DFT results

| crystal | symmetry | case | method | remark | result |
|---|---|---|---|---|---|
| BaBr₂F₈ | I-4, tetragonal | S at the F position (SF) (site 2 of 4), 1 in 32 | DFT-LDA | - | net spin moment of the cell 1 μB; largest spin moment on one atom 0.609 μB |
| Bi₂STeCl₂ | P3m1, trigonal | O at the Cl position (OCl) (site 1 of 2), 1 in 8 | rVV10 | doubtful: the moment doesn't fit the electron count, so bands are partly filled on this k-mesh | net spin moment of the cell 0.556 μB; largest spin moment on one atom 0.273 μB |
| stishovite (SiO₂) | - | Na at the Si position (NaSi), 12.5% Na | r2SCAN meta-GGA | doubtful: the moment doesn't fit the electron count, so bands are partly filled on this k-mesh | net spin moment of the cell 2.656 μB; largest spin moment on one atom 0.444 μB |
| Cs₂ScAgF₆ | Fm-3m, cubic | neutral Ag vacancy (VAg), 40-atom cell | DFT (PBEsol) | - | net spin moment of the cell 1 μB; largest spin moment on one atom 0.231 μB |
| Mg₄AlTaO₈ | F-43m, cubic | Hf at the Ta position (HfTa), 1 in 4 | r²SCAN+rVV10 | - | net spin moment of the cell 1 μB; largest spin moment on one atom 0.054 μB |
| chalcopyrite MgGeP₂ | - | Ag at the Mg position (AgMg), 1 in 10 | AM05 | doubtful | net spin moment of the cell 0.339 μB; largest spin moment on one atom 0.043 μB |
| double perovskite MgLa₂GeO₆ | - | neutral La vacancy (VLa), 30-atom cell | DFT (PBEsol) | - | net spin moment of the cell 3.001 μB; largest spin moment on one atom 0.392 μB |
| LiYS₂ | I4₁/amd, tetragonal | neutral Y-on-Li antisite defect (YLi), 32-atom cell | MS-B86bl | doubtful: the moment doesn't fit the electron count, so bands are partly filled on this k-mesh | net spin moment of the cell 1.04 μB; largest spin moment on one atom 0.152 μB |
| K₂BaCr₂O₈ | R-3m, rhombohedral | vanadium at the Cr position, 1 in 4 | r2SCAN meta-GGA | - | net spin moment of the cell 1 μB; largest spin moment on one atom 0.309 μB |
| Cd₄MnS₄Se | I-4, tetragonal | P at the S position (PS), 8.33% P | DFT (PBEsol) | - | net spin moment of the cell 14 μB; largest spin moment on one atom 4.085 μB |
| delafossite AgInO2 | R-3m | Nb substituting for Ag, 1 in 7 | mTASK | doubtful: the moment doesn't fit the electron count, so bands are partly filled on this k-mesh | net spin moment of the cell 2.889 μB; largest spin moment on one atom 1.761 μB |
| Ca₅P₃H | P6₃/mcm, hexagonal | neutral native Ca interstitial (Caᵢ), 36-atom cell | BLYP | doubtful | net spin moment of the cell 0.000 μB |